Within DFT-r2SCAN, an O atom (bonded to 2 Ga and 2 Zn; 3.68 Å from the defect) at an O vacancy (charge 0; the missing O was bonded to 2 Ga and 2 Zn; nearest metals Ga at 1.3 Å, Zn at 1.8 Å, Zn at 2.0 Å, Ga at 2.4 Å and Ga at 3.2 Å) in amorphous In-Ga-Zn-O (In:Ga:Zn = 1:2:1) (remark: such values missed their lab check; a learned potential made the glass; includes a lasting rearrangement of the glass) is found to have a quadrupole coupling C_Q of ¹⁷O of 3.17 MHz and a field-gradient asymmetry η of 0.49.

the gas-phase dissociative electron attachment e⁻ + Cu(hfac)2 → Cu(hfac)⁻ + hfac (hfac: hexafluoroacetylacetonato) was studied in ωB97M-V//ωB97X-D3(BJ) (remark: not checked against measurements), where its thermochemical threshold energy at 0 K equals 1.65 eV.

The reaction La-O + HBr → La-Br + H-O of one molecule with one La-O bond in amorphous La2Si2O7 (at one 2.64 Å bond picked for a low product, with the attacked La bonded to 9 O, and the leaving O to 3 La at angles of 95° and 138° to the bond, in the product) was studied in r2SCAN+rVV10 (remark: a learned potential made the glass; other bonds change too; the molecule falls apart with no barrier; the attacked bond doesn't fully break), where its Bader charge of the attacked La equals 2.23 e, its Bader charge of the leaving O equals -1.33 e, its Bader charge of the molecule's Br equals -0.70 e and its Bader charge of the transferred H equals 0.62 e.

Within DD-r2SCAN, Hf on Si's site next to Mg on Si's site in alpha-quartz SiO2 [P3221] (in its lowest form at each charge) (remark: the pair may not be bound; not checked against measurements) is found to have a relaxation volume (charge -2, Fermi level at the valence band top) of 36.0 Å³, a relaxation volume (charge -2, Fermi level at the conduction band bottom) of -5.3 Å³, a slope of the formation energy with tensile biaxial strain in the (001) plane (charge -2, Fermi level at the valence band top) of -195 meV/%, a slope of the formation energy with tensile strain under uniaxial stress along [100] (charge -2, Fermi level at the valence band top, minimum over orientations) of -128 meV/% and a slope of the formation energy with tensile strain under uniaxial stress along [100] (charge -2, Fermi level at the valence band top, maximum over orientations) of -39 meV/%.

Within r2SCAN-D4/SMD//B3LYP-D4 with no outer waters and a literature proton hydration energy, [Cu(C<sub>6</sub>H<sub>5</sub>N<sub>3</sub>)<sub>2</sub>(H<sub>2</sub>O)<sub>4</sub>]²⁺(aq) + e⁻ ⇌ [Cu(C<sub>6</sub>H<sub>5</sub>N<sub>3</sub>)<sub>2</sub>(H<sub>2</sub>O)]⁺(aq) + 3 H<sub>2</sub>O (ligand, in any protonation state: benzotriazole) (remark: the same calculation in ωB97M-V/SMD missed its lab check; the method's mean absolute error on like measurements is 0.26 V) is found to have a standard reduction potential vs SHE of 0.60 V.

Within DFT-r2SCAN, Li<sub>Al</sub>–Si<sub>Al</sub> in 2H-aluminium nitride (charge -1, atom: Li with 4 N at 2.00 to 2.10 Å, part of the defect) is found to have a Bader charge of Li (ground state) of 0.83 e.

Within r2SCAN on r2SCAN+rVV10 geometries, a Cl atom (bonded to La of the surface; accepting 4 H bonds from O) of reacted SiCl4 (split into Cl3Si (on O) and Cl (on La)) on hexagonal La<sub>2</sub>O<sub>3</sub>(0001) hydroxylated to 10.0 OH groups/nm² (coverage 0.83 per nm²) (remark: one of several forms of this termination; the surface is metastable, as it has a lower form; other products may be lower) is found to have a Bader charge of Cl (ground state) of -0.78 e.

Within PBEsol on HSE06 geometries, Lu<sub>Hf</sub>–Ta<sub>Hf</sub> in baddeleyite-type hafnium(IV) oxide (charge -1, spin 1/2, about C1 symmetry, nucleus: O with 1 Hf at 2.00 Å, 1 Ta at 2.02 Å and 1 Lu at 2.25 Å, 2.02 Å from the atom with the most spin) is found to have an isotropic ¹⁷O hyperfine coupling a of 4.88 MHz, an axial ¹⁷O hyperfine coupling b (A∥ = a + 2b) of -2.95 MHz, a quadrupole coupling eQVzz/h of ¹⁷O of -1.54 MHz and a net spin on the atom (in its Voronoi cell) of 0.038 electrons.

Within rev-vdW-DF2//r2SCAN+rVV10, the ligand transfer F* + Si(CH3)4 → CH3* + SiF(CH3)3, which hands CH3 to a top Sc atom (originally bonded to 6 F) on sixfold-coordinated site on ScF<sub>3</sub>(100) (1.62 nm² cell) (remark: r2SCAN+rVV10 missed its lab check on barriers) is found to have an activation barrier (from the adsorbed state) of 1.93 eV, a transition-state energy (relative to the separated reactants) of 1.22 eV, a reverse barrier (from an intermediate) of 0.85 eV and an overall barrier (largest rise from any state to a later one, desorption included) of 1.95 eV.

the inward C diffusion step at the NiSi(111) surface terminated by Ni and Si (axes b < a < c, 1.3 C atoms/nm², from its most stable site up to 2.15 Å deep to that 2.15 to 4.3 Å deep) was studied in r2SCAN+rVV10 on rescaled rev-vdW-DF2 geometries (remark: not checked against measurements; a host atom moved far off its site; not the effective barrier, as the route passes a lower minimum that would trap the atom), where its energy of the saddle point relative to the starting site (without zero-point energy) equals 1.34 eV.

A Zn atom (bonded to 4 O; 2.69 Å from the defect) at interstitial H (charge -1; as H on metal; nearest metals Zn at 1.7 Å, Zn at 1.8 Å, Zn at 2.3 Å, Zn at 2.4 Å and Zn at 2.7 Å) in a-Ga-Zn-O (cation ratio Ga:Zn = 1:1) was studied in LAK on r2SCAN geometries (remark: such values missed their lab check; a learned potential made the glass; usually not the lowest form at this charge; includes a lasting rearrangement of the glass), where its quadrupole coupling C_Q of ⁶⁷Zn equals 13.8 MHz.

Within LAK on r2SCAN geometries, a Ga atom (bonded to 4 O; 2.66 Å from the defect) at interstitial H (charge -1; as a hydroxyl; nearest metals Ga at 2.2 Å, Zn at 2.5 Å, Ga at 2.5 Å, Ga at 2.7 Å and Ga at 3.1 Å) in a-Ga-Zn-O (cation ratio Ga:Zn = 5:1) (remark: such values missed their lab check; a learned potential made the glass; metals trap two of the electrons; includes a lasting rearrangement of the glass) is found to have a quadrupole coupling C_Q of ⁷¹Ga of 16.0 MHz.

the reaction N2H4* → 2 NH2* on Ru(0001) precovered with 1.3 dmpd per nm² (1.59 nm² cell, dmpd: 2,4-dimethylpentadienyl) was studied in optB88-vdW//rev-vdW-DF2 (remark: not checked against measurements), where its reaction energy (each species adsorbed separately) equals -1.73 eV.

the gas-phase dissociative electron attachment e⁻ + Zr(OMe)4(OMe2) → Zr(OMe)3(OMe2) + OCH3⁻ was studied in B2GP-PLYP-D3(BJ)//ωB97X-D3(BJ) (remark: not checked against measurements), where its thermochemical threshold energy at 0 K equals 3.43 eV.

A Hg<sub>Mg</sub> center in magnesium monoxide [Fm-3m, cubic] (charge +1, spin 1/2, about D4h symmetry, nucleus: Mg with 6 O at 1.99 to 2.12 Å, 4.28 Å from the atom with the most spin, mean of 2 alike) was studied in r2SCAN on HSE06 geometries (remark: the isotropic part lacks core polarization), where its isotropic ²⁵Mg hyperfine coupling a equals 0.46 MHz and its axial ²⁵Mg hyperfine coupling b (A∥ = a + 2b) equals 0.02 MHz.

a lone Co adatom on stepped Os(0001) at the B step (triangular microfacet) was studied in transition-state theory on RPBE with r2SCAN+rVV10's prefactor (remark: the same calculation in r2SCAN+rVV10 missed its lab check on barriers), where its rate per path of hopping along the step's foot (25 °C) equals 16000 s⁻¹, its rate per path of hopping along the step's foot (100 °C) equals 690000 s⁻¹, its rate per path of hopping along the step's foot (250 °C) equals 5.1e+07 s⁻¹ and its rate per path of hopping along the step's foot (400 °C) equals 5.6e+08 s⁻¹.